Simulation summary

Within WC, CaMgTi2O6 (Pmn21) (remark: doubtful: it includes the strain energy of another functional's geometry) is found to have an energy of mixing from CaTiO3 and MgTiO3 in the Pnma structure of 17.00 meV/atom.